DFT results

Fe₅Sn₂Si (space group Cmmm) was studied in BEEF-vdW (remark: not the ground state; doubtful: the average over energy may be far from the value at the Fermi level itself, and can even change the other way), where its mean density of states in a window of roughly ±0.4 eV centred on E_F equals 0.977 states/eV per atom.